According to HSE06 hybrid DFT, the point defect La_Pb in cerussite (lead(II) carbonate) (Pnma) has an ε(+/-) − Ev of 3.96 eV and an Ec − ε(+/-) of 0.66 eV.

According to r2SCAN with HSE06 band edges, In on Ge's site in half-Heusler TiPtGe (F-43m) has an ε(0/-) − Ev of 0.04 eV and an Ec − ε(0/-) of 1.58 eV.

According to HSE06 hybrid DFT, the point defect Al_Hf in ordered Hf0.25Ti0.75O2 (P-1) has an ε(+/-) − Ev of 1.43 eV and an Ec − ε(+/-) of 2.63 eV.

At the HSE06 hybrid DFT level, the point defect Ti_Ta in Bi3TaO7 (P-1) (1a (0, 0, 0)) shows an ε(-/2-) − Ev of 2.94 eV and an Ec − ε(-/2-) of 0.78 eV.

At the r2SCAN with HSE06 band edges level, N on O's site in CaSc2O4 (Cmcm) (site 4a at 0 0 0) (remark: further charges may be stable) shows an ε(0/-) − Ev of 1.80 eV and an Ec − ε(0/-) of 2.68 eV.

According to DD-RSH-CAM, K on Li's site in K2LiGaF6 (Fm-3m) has an ε(+/0) − Ev of 3.54 eV and an Ec − ε(+/0) of 9.91 eV.

According to r2SCAN meta-GGA, a N_O-Y_Zr pair in monoclinic zirconium(IV) oxide has an ε(4+/3+) − Ev of 0.28 eV, an ε(3+/+) − Ev of 0.90 eV and an ε(+/2-) − Ev of 1.35 eV.

According to r2SCAN meta-GGA, a Be_C-Si_C pair in cubic diamond (carbon) has an ε(0/-) − Ev of 3.26 eV and an ε(-/2-) − Ev of 3.93 eV.

According to HSE06 hybrid DFT, the point defect N_O in Sr4RhTaO8 (Cmmm) (Wyckoff position 8o (0.25, 0, 0.25)) has an ε(+/0) − Ev of 0.53 eV, an Ec − ε(+/0) of 2.97 eV, an ε(0/-) − Ev of 0.91 eV and an Ec − ε(0/-) of 2.59 eV.

According to r2SCAN with HSE06 band edges, the point defect P_Al in Ca3AlP3 (Pnma) has an ε(-/2-) − Ev of 1.40 eV and an Ec − ε(-/2-) of 0.16 eV.

According to HSE06 hybrid DFT, the point defect H_i in 27R-carborundum (R3m) has an ε(+/-) − Ev of 1.83 eV and an Ec − ε(+/-) of 1.09 eV.

According to HSE06 hybrid DFT, the point defect Vac_Ag in Ag2Ga2TeSe3 (C2) has an ε(0/-) − Ev of 0.04 eV and an Ec − ε(0/-) of 1.33 eV.